r2SCAN ΔSCF on r2SCAN+rVV10 geometries predicts that a surface Mo atom (bonded to O and 10 Mo, and to I of the adsorbate; 1.1 Å below the adsorbate-free surface's top heavy atom) beside intact adsorbed EtI on p(2×1)-O/Mo(110) (0.5 ML, threefold hollow) (coverage 0.89 per nm²) (remark: its lab check passed, but had no case like this) has a core-level Mo 3d5/2 binding energy (from the Fermi level, calibrated to one measured line) of 228.10 eV, a core-level Mo 3d5/2 binding-energy shift (relative to the substrate's own line) of 0.20 eV, an initial-state part of the Mo 3d5/2 shift (relative to the substrate's own line) of 0.35 eV and a final-state (screening) part of the Mo 3d5/2 shift (relative to the substrate's own line) of -0.15 eV.